formula & case & functional & remark & standard Gibbs energy change (ΔG°, 25 °C) [kJ/mol] \\
\hline
aqueous conversion of [Co(C3H2O4)2(H2O)2]²⁻ (octahedral, quartet, ligand bound by 4 carboxyl O) to [Co(C3H2O4)2]²⁻ (tetrahedral, quartet, ligand bound by 4 carboxyl O) & balanced by liquid water; ligand, in any protonation state: malonate & ωB97M-V/SMD//B3LYP-D4 with no outer waters & not checked against measurements & 11.3 \\
aqueous conversion of [Zn(C4H2O4)(H2O)5] (octahedral, singlet, ligand bound by 1 carboxyl O) to [Zn(C4H2O4)(H2O)4] (trigonal bipyramidal, singlet, ligand bound by 1 carboxyl O) & balanced by liquid water; ligand, in any protonation state: maleate & ωB97M-V/SMD//B3LYP-D4 with no outer waters & not checked against measurements & 11.3 \\
aqueous conversion of [Mn(HO2)2(H2O2)(OH)(H2O)2] (octahedral, quintet, ligand bound by 2 O and 1 OH, protonated at O ×3 and coordinated O) to [Mn(HO2)3(H2O)3] (octahedral, quintet, ligand bound by 3 O, protonated at O ×3) & balanced by liquid water; ligand, in any protonation state: peroxide & ωB97M-V/SMD//B3LYP-D4 with 12 explicit outer waters and a learned potential's vibrations & not checked against measurements; unsure by about 10 kJ/mol & 5.0 \\
aqueous conversion of [Ni(C3H4N2)(OH)(H2O)4]⁺ (octahedral, triplet, ligand bound by 1 ring N, protonated at ring N) to [Ni(C3H4N2)(OH)(H2O)3]⁺ (square pyramidal, triplet, ligand bound by 1 ring N, protonated at ring N) & balanced by liquid water; ligand, in any protonation state: imidazole & r²SCAN-D4/SMD//B3LYP-D4 with no outer waters & not checked against measurements & 7.3 \\
aqueous conversion of [TiO(H2O)5]²⁺ (octahedral, singlet) to [TiO(H2O)6]²⁺ (pentagonal bipyramidal, singlet) & mass-balanced with liquid-phase water & r²SCAN-D4/SMD//B3LYP-D4 with no outer waters & not checked against measurements & 27.1 \\
aqueous conversion of [Ag(H2O)5]⁺ (trigonal bipyramidal, singlet) to [Ag(H2O)4]⁺ (tetrahedral, singlet) & mass-balanced with liquid-phase water & r²SCAN-D4/SMD//B3LYP-D4 with no outer waters & not checked against measurements; a structure keeps a stray imaginary mode & 1.9 \\
aqueous conversion of [ScF2(H2O)4]⁺ (octahedral, singlet) to [ScF2(H2O)6]⁺ (dodecahedral, singlet) & mass-balanced with liquid-phase water & ωB97M-V/SMD//B3LYP-D4 with no outer waters & not checked against measurements & 31.0 \\
aqueous conversion of [Zn(NH2OH)(OH)(H2O)4]⁺ (octahedral, singlet, ligand bound by 1 amine N, protonated at O on N) to [Zn(NH2OH)(OH)(H2O)3]⁺ (trigonal bipyramidal, singlet, ligand bound by 1 amine N, protonated at O on N) & balanced by liquid water; ligand, in any protonation state: hydroxylamine & r²SCAN-D4/SMD//B3LYP-D4 with no outer waters & not checked against measurements & 9.5 \\
aqueous conversion of [Cu(C5H7O2)(OH)(H2O)2] (square pyramidal, doublet, ligand bound by 2 carbonyl O) to [Cu(C5H7O2)(OH)(H2O)] (square planar, doublet, ligand bound by 2 carbonyl O) & balanced by liquid water; ligand, in any protonation state: acetylacetonate & LC-ωPBE-D3(BJ)/SMD//B3LYP-D4 with no outer waters & not checked against measurements & -8.7 \\
aqueous conversion of [AsO2(HO2)2]⁻ (distorted tetrahedral, singlet, ligand bound by 2 O, protonated at O ×2) to [As(HO2)2(OH)4]⁻ (octahedral, singlet, ligand bound by 2 O, protonated at O ×2) & balanced by liquid water; ligand, in any protonation state: peroxide & ωB97M-V/SMD//B3LYP-D4 with no outer waters & not checked against measurements & 5.6 \\
aqueous conversion of [Bi(C4H4O6)(H2O)5]⁺ (distorted pentagonal bipyramidal, singlet, ligand bound by 1 alcohol O and 1 carboxyl O, protonated at alcohol O and carboxyl O) to [Bi(C4H4O6)(H2O)4]⁺ (octahedral, singlet, ligand bound by 1 alcohol O and 1 carboxyl O, protonated at alcohol O and carboxyl O) & balanced by liquid water; ligand, in any protonation state: L-tartrate & r²SCAN-D4/SMD//B3LYP-D4 with no outer waters & not checked against measurements & 2.2 \\
aqueous conversion of [CoCl4(OH)]²⁻ (trigonal bipyramidal, quintet) to [CoCl4(OH)(H2O)]²⁻ (octahedral, singlet) & mass-balanced with liquid-phase water & LC-ωPBE-D3(BJ)/SMD//B3LYP-D4 with no outer waters & not checked against measurements & 44.6 \\
aqueous conversion of [GaF2(OH)(H2O)3] (octahedral, singlet) to [GaF2(OH)(H2O)] (tetrahedral, singlet) & mass-balanced with liquid-phase water & PBE0-D3(BJ)/SMD//B3LYP-D4 with no outer waters & not checked against measurements & -13.0 \\
aqueous conversion of [Cu(C2H4N4)(OH)(H2O)3]⁺ (square pyramidal, doublet, ligand bound by 1 ring N, protonated at ring N) to [Cu(C2H4N4)(OH)(H2O)2]⁺ (square planar, doublet, ligand bound by 1 ring N, protonated at ring N) & balanced by liquid water; ligand, in any protonation state: 3-amino-1,2,4-triazole & ωB97M-V/SMD//B3LYP-D4 with no outer waters & not checked against measurements & 2.3 \\
aqueous conversion of [Co(C2H3N3)2(H2O)4]²⁺ (octahedral, quartet, ligand bound by 2 ring N, protonated at ring N ×2) to [Co(C2H3N3)2(H2O)3]²⁺ (trigonal bipyramidal, quartet, ligand bound by 2 ring N, protonated at ring N ×2) & balanced by liquid water; ligand, in any protonation state: 1,2,4-triazole & LC-ωPBE-D3(BJ)/SMD//B3LYP-D4 with no outer waters & not checked against measurements & 15.7 \\
aqueous conversion of [Sr(H2O)9]²⁺ (tricapped trigonal prismatic, singlet) to [Sr(H2O)8]²⁺ (square antiprismatic, singlet) & mass-balanced with liquid-phase water & PBE0-D3(BJ)/SMD//B3LYP-D4 with no outer waters & not checked against measurements & -2.7 \\